First-principles data

[r2SCAN on r2SCAN+rVV10 geometries] clean Mo(110) surface, intact adsorbed SiHCl3, adsorption density 0.89 nm⁻² (remark: at best metastable, as a reacted form is lower): work function (WF) of the surface with the adsorbed species = 3.58 eV
[r2SCAN on r2SCAN+rVV10 geometries] bare RuAl(110), intact adsorbed HfCl4, coverage 1.00 per nm² (remark: at best metastable, as a reacted form is lower): work function (WF) of the surface with the adsorbed species = 4.79 eV
[r2SCAN on r2SCAN+rVV10 geometries] bare Pnma-NiSi(010) (shortest cell edge along b), reacted SiMe2Cl2 (split into C2H6ClSi (on Ni and Si) and Cl (on Si)), adsorption density 0.89 nm⁻² (remark: the thin slab distorts; the surface is metastable, as it has a lower form; other products may be lower): work function (WF) of the surface with the adsorbed species = 4.40 eV
[r2SCAN on r2SCAN+rVV10 geometries] clean Ru(0001) surface, intact adsorbed SiH2, adsorption density 0.99 nm⁻² (remark: partly dissociated, with a bond stretched by over 18%; at best metastable, as a reacted form is lower): work function (WF) of the surface with the adsorbed species = 4.90 eV
[r2SCAN on r2SCAN+rVV10 geometries] bare Cu(111), intact adsorbed CF3COOH, coverage 1.14 per nm²: work function (WF) of the surface with the adsorbed species = 4.89 eV
[r2SCAN on r2SCAN+rVV10 geometries] clean Ir(111) surface, intact adsorbed GaCl3, adsorption density 0.98 nm⁻² (remark: at best metastable, as a reacted form is lower): work function (WF) of the surface with the adsorbed species = 6.00 eV
[r2SCAN on r2SCAN+rVV10 geometries] clean Rh(111) surface, intact adsorbed H2, adsorption density 1.01 nm⁻² (remark: partly dissociated, with a bond stretched by over 18%; at best metastable, as a reacted form is lower): work function (WF) of the surface with the adsorbed species = 4.97 eV
[r2SCAN on r2SCAN+rVV10 geometries] bare W(110), intact adsorbed RuCp2, coverage 0.88 per nm² (remark: partly dissociated, with a bond stretched by over 18%): work function (WF) of the surface with the adsorbed species = 3.50 eV
[r2SCAN on r2SCAN+rVV10 geometries] clean NiAl(110), intact adsorbed W(CO)6, adsorption density 1.08 nm⁻² (remark: at best metastable, as a reacted form is lower): work function (WF) of the surface with the adsorbed species = 4.80 eV